DFT results

r²SCAN with HSE06 band edges gives a HfRh3/Ge(001) stack (remark: this method failed its lab check) an electron injection barrier of 0.61 eV and a hole injection barrier of 0.04 eV. r²SCAN with HSE06 band edges predicts that a Hf2Si/Si(111) stack, with Ag segregation (remark: this method failed its lab check) has an electron injection barrier of 0.52 eV and a hole injection barrier of 0.60 eV. r²SCAN+rVV10 predicts that Im-3m Fe(111) on P63/mmc GaS(0001) (remark: this method failed a lab check: work of separation) has a work of interfacial separation of 0.94 J/m². r²SCAN+rVV10 predicts that hexagonal La(0001)/rhombohedral Ba3Nb2O8(0001) has a shortest interatomic distance across the interface of 2.30 Å.